Q: What does DFT-r2SCAN give for Ta5Cr (C2/m)?
A: The distance from tantalum to the closest atom in its first coordination shell is 2.689 Å and the maximum first-shell bond length around tantalum is 3.436 Å.

Task: estimate the DFT-r2SCAN result for monoclinic ordered Zr0.5Ti0.5Ta2Mo3 (C2/m, No. 12).
Answer: distance from tantalum to the closest atom in its first coordination shell 2.767 Å and maximum first-shell bond length around tantalum 2.805 Å